Computed values

Within r2SCAN, from the optical spectrum, HfCuSiP (space group P4/nmm) (wavelength: 633, thickness: 10) is found to have a ħω_p (Drude) of 3.48 eV.